crystal, space group, theory, result
BaWN3, P21/c, r²SCAN, formation enthalpy -0.79 eV atom⁻¹
"cubic NaCl(100)/rhombohedral NaLuS2(0001) heterojunction, lattice match 2", -, r2SCAN+rVV10 with HSE06 band edges, valence band discontinuity ΔEv (positive if higher in NaCl) -2.41 eV; conduction band discontinuity ΔEc (positive if higher in NaCl) 1.02 eV